Computed values

When a neutral Ga-on-Ta antisite in GaTaO4 [Pnc2] (24-atom cell) is calculated with DFT-HSE06, the mean outward relaxation of the nearest neighbours around the defect is 0.022 Å and the maximum host-atom displacement Δr_max is 0.197 Å.
When a neutral Hf-on-Ni antisite defect in HfNi4Zr [F-43m, No. 216] (24-atom cell) is calculated with DFT-r2SCAN, the mean outward relaxation of the nearest neighbours around the defect is 0.042 Å and the maximum host-atom displacement Δr_max is 0.152 Å.
When a neutral Pt vacancy (site 3 of 3) in Y2Pt4InGa3 [P-4m2] (30-atom cell) is calculated with DFT-r2SCAN, the mean outward relaxation of the nearest neighbours around the defect is -0.070 Å and the maximum host-atom displacement Δr_max is 0.341 Å.
We ran DFT-r2SCAN on a neutral Cu-on-Si antisite in Cu2PdSiTe4 [I-42m] (32-atom cell) and found that its mean outward relaxation of the nearest neighbours around the defect is -0.013 Å and its maximum host-atom displacement Δr_max is 0.062 Å.
We ran DFT-r2SCAN on a neutral Br vacancy in RbLiAg2Br4 [I222] (32-atom cell) and found that its mean outward relaxation of the nearest neighbours around the defect is 0.659 Å and its maximum host-atom displacement Δr_max is 1.374 Å.
When a neutral Ti-on-Ni antisite defect in AlNiRuTi [F-43m, No. 216] (32-atom cell) is calculated with DFT-r2SCAN, the mean outward relaxation of the nearest neighbours around the defect is 0.046 Å and the maximum host-atom displacement Δr_max is 0.066 Å.
We ran DFT-r2SCAN on a neutral Mo-on-Nb antisite defect (next to 6 Nb and 2 W) in MoNb3TaW3 [R3m, No. 160] (32-atom cell) and found that its mean outward relaxation of the nearest neighbours around the defect is -0.025 Å and its maximum host-atom displacement Δr_max is 0.029 Å.
We ran r2SCAN+D3(BJ) on a neutral O vacancy (next to 4 Mg) in Mg3Sn2ZnO6 [Pm] (24-atom cell) and found that its mean outward relaxation of the nearest neighbours around the defect is 0.065 Å and its maximum host-atom displacement Δr_max is 0.160 Å.